crystal & space group & case & theory & result \\
\hline
Mg5HgS4Se2 & P3m1 & -4.5% biaxial strain in the (11-20) plane & r2SCAN & electron effective mass m* 0.25 m0 \\
HfPtS3Te & P3m1 & +3% uniaxial strain along [0001] & TPSS & median optical transition energy 2.814 eV \\
C12H6N2O2S & P21/c, #14 & at 2 GPa & HSE06+D3 & calculated energy gap 2.82 eV \\
PuCu2Si2 & I4/mmm, #139 & - & HSE06 & calculated energy gap 0.00 eV \\